DFT results

Formula & Space group & System & Theory & Remark & Result \\
\hline
m-HfO2 & - & B(i) center, charge -2, spin 1/2, about C1 symmetry, nucleus: Hf with 7 O at 2.12 to 2.34 Å and 1 B at 2.26 Å, 2.26 Å from the atom with the most spin & PBEsol on HSE06 geometries & hardly checked against measurements for such a metal; this charge is never the stable one; the orbital term is left out, and may be large; the isotropic part lacks core polarization & isotropic component of the ¹⁷⁷Hf hyperfine tensor 14.5 MHz; ¹⁷⁷Hf dipolar HFC A_dip (A∥ = A_iso + 2A_dip) 3.00 MHz \\
CO adlayer on the Co(0001) surface & - & periodic surface cell of 0.85 square nanometres & RPBE//rev-vdW-DF2 & not checked against measurements & integral adsorption energy per adsorbate at 14.1 nm⁻² (negative if bound) -0.74 eV \\
chlorine substituting for oxygen in amorphous indium gallium zinc oxide (In:Ga:Zn = 1:2:1) & - & O site with initial bond lengths O–Ga = 1.95 and 1.98 Å, O–Zn = 2.03 Å, O–In = 2.16 Å & r2SCAN & a learned potential made the glass; not checked against measurements; one site in one model & energy change on filling the oxygen vacancy from ½Cl2 (charge 0 before and +1 after, Fermi level at the conduction band edge, negative if favourable) -2.30 eV; energy change on filling the oxygen vacancy from ½Cl2 (charge +2 before and +1 after, Fermi level at the conduction band edge, negative if favourable) -2.26 eV \\
NbSi2 & P6222 & Nb on Si's site paired with one Si vacancy & PBEsol & not checked against measurements & E_bind (Si vacancy and Nb on Si's site, energy cost of separating the pair) 1.52 eV \\